Simulation summary

formula  space group  method  density of states within about 0.4 eV of the Fermi level [states/eV per atom]
MgZrPd2  I4/mmm  r2SCAN+SOC  0.614